[r²SCAN with HSE06 band edges] Sr4CaO5 [I4/m], Ca vacancy, in the growth that favours it most: ΔH_f (E_F = E_VBM + E_g/2) = 0.05 eV
[r²SCAN+rVV10 with HSE06 band edges] alpha-Mg3Bi2 [P-3m1], Bi vacancy, in the growth that favours it most (remark: further charges may be stable): E_form at the VBM (q = +1) = 1.20 eV, E_form at the VBM (q = 0) = 1.44 eV
[HSE06] Ca2P2S6 [P21/c], F on S's site, site 4e at 0.08 0.19 0.93: transition level (+1/−1) above E_v = 1.95 eV, transition level (+1/−1) below E_c = 2.27 eV
[r2SCAN] A15 V3Ga [Pm-3n], (100) surface, ending in half a plane of V over V2Ga: work function Φ = 3.9 eV